At the PBEsol, at 300 K with vibrations level, filled skutterudite Os$_{4}$CaSb$_{12}$ (Im-3) shows a V(300 K) from PBEsol including phonons of 24.00 A^3/atom.
At the DFT (r2SCAN) level, tetragonal ZrF$_{4}$ (I-42m) shows a net magnetic moment μ of 0.00 μB/atom.
At the an independent-particle absorption spectrum (r2SCAN, shifted to HSE06's gap) level, Cs2S2O7 (C2) shows an absorption onset (α = 1 μm⁻¹) of 8.11 eV, an IPA optical dielectric constant of 2.28, a ν$_{d}$ of 74.7, a spread in the absorption edge across light polarizations of 0.30 eV and a computed blueshift of the optical absorption onset from the electronic band gap of 1.23 eV.
At the a learned potential, harmonic, on a structure that the potential relaxed and DFT didn't level, hexagonal Sn$_{2}$RuHf$_{6}$ (P-62m) (element: Sn) shows a frequency of the softest zone-centre optic mode with a machine-learning interatomic potential (negative when imaginary) of 73 cm-1, an ω$_{max}$(Γ) (MLIP, no LO-TO splitting) of 190 cm-1, a lowest phonon frequency at cell-doubling wavevectors from a machine-learning potential (negative if imaginary) of 38 cm-1, a frequency of the most unstable phonon mode with a machine-learned interatomic potential (negative, or 0 if all modes are stable) of 0 cm-1, a phonon ω$_{max}$ (MLIP) of 205 cm-1 and a ⟨ω$_{ph}$⟩ (ML potential) of 118 cm-1.
According to r2SCAN, for the best-conducting or the mean polarisation, orthorhombic Ta$_{2}$P (Pnnm) (remark: above a zero of ε1 at 1.83 eV that is too damped to count) has a lowest plasmon energy for the most conductive or the average polarisation of 22.35 eV.
According to DFT (PBEsol), hexagonal Cu$_{3}$Ba$_{2}$KP$_{3}$ (P-6m2) (wavelength: 633, thickness: 10) has a CIELAB chroma of 7, a flat-surface solar absorptance of 62 %, a visible light transmittance of a 10 nm thick film of 60 % and a spectral width of the hyperbolic region of 0.24 eV.
At the r2SCAN+rVV10 level, tetragonal BeCs$_{3}$I$_{5}$ (I4/mcm) shows a formation energy from the elements of -1.45 eV per atom.
According to r2SCAN+rVV10, CsYZnSe3 (Cmcm) has a mass density of 4.90 g/cm3, an E$_{compound}$ − E$_{competing}$ phases of -27 meV per atom and a cohesive energy of the solid of 4.15 eV per atom. Measurements on it find a density of 4.864 g/cm³ (orthorhombic, single crystal, 153 K, X-ray density).
According to r2SCAN with independent particles and HSE06's gap, at 589 nm, defect chalcopyrite CdAl2Se4 (I-4) has a refractive-index anisotropy Δn at 589 nm (when below the direct energy gap) of 0.020 and a refractive index n at 589 nm (below the direct band gap) of 2.48.
At the r2SCAN+rVV10 level, rhombohedral Sn$_{4}$As$_{3}$ (R-3m) shows a mass density of 6.66 g/cm3, an E$_{compound}$ − E$_{competing}$ phases of -11 meV per atom, a cohesive energy of the solid of 3.38 eV per atom and a total density of states (TDOS) at E$_{F}$ of 0.26 per eV per atom.
At the at 0 K, r2SCAN level, tetragonal VAlO$_{4}$ (I-4) shows a maximum clamped Pockels coefficient r^S of 2.76 pm/V, a clamped Pockels figure of merit n³r maximised over direction of 10.8 pm/V and a maximum ratio of clamped n³r to the dielectric constant in the field direction of 2.41 pm/V.
At the hybrid DFT (HSE06) level, tetragonal AlZn$_{2}$CuS$_{4}$ (I-42m) shows a computed bandgap of 3.09 eV.
According to DFT (r2SCAN), rhombohedral Ni$_{6}$Co$_{6}$LaB$_{6}$ (R-3m) has a bulk modulus of 216 GPa.
According to DFT (r2SCAN), hexagonal Li$_{12}$K$_{2}$S$_{7}$ (P-6) has a mass density of 1.88 g/cm3, an E$_{compound}$ − E$_{competing}$ phases of 28 meV per atom and a cohesive energy of the solid of 3.43 eV per atom.
At the DFT (r2SCAN) level, rhombohedral CdHg$_{2}$PdLi$_{4}$ (R3m) shows a net magnetic moment μ of 0.00 μB/atom.
At the DFT (r2SCAN) level, β-PtTi shows a mass density of 12.77 g/cm3, an E$_{compound}$ − E$_{competing}$ phases of 171 meV per atom, a cohesive energy of the solid of 6.02 eV per atom and a total density of states (TDOS) at E$_{F}$ of 1.24 per eV per atom.